DFT results

- Pca2₁ Hf0.5Zr0.5O2 with 6.25% Ga on cation sites, compensated by vacancies on 1.56% of O sites, (001) film at -3% biaxial strain, one quasi-random Hf15Zr15Ga2O63 cell: r²SCAN+rVV10 (remark: not checked against measurements) lattice constant a 5.086 Å, lattice constant b 4.876 Å, lattice constant c 5.160 Å
- Pca2₁ Hf0.5Zr0.5O2 with 6.25% Gd on cation sites, compensated by vacancies on 1.56% of O sites, (111) film at +2% biaxial strain, one quasi-random Hf15Zr15Gd2O63 cell: r²SCAN (remark: not checked against measurements) lattice constant a 5.326 Å, lattice constant b 5.116 Å, lattice constant c 5.141 Å
- polar orthorhombic (Pca21) HfO2 with Ti on 6.25% of the cation sites, (001) film at +2% biaxial strain, one quasi-random Hf30Ti2O64 cell: PBEsol (remark: not checked against measurements) lattice constant a 5.323 Å, lattice constant b 5.098 Å, lattice constant c 4.978 Å
- Pca2₁ Hf0.5Zr0.5O2 with 6.25% Er on cation sites, compensated by vacancies on 1.56% of O sites, (111) film at +2% biaxial strain, one quasi-random Hf15Zr15Er2O63 cell: r²SCAN+rVV10 (remark: not checked against measurements) lattice constant a 5.301 Å, lattice constant b 5.098 Å, lattice constant c 5.124 Å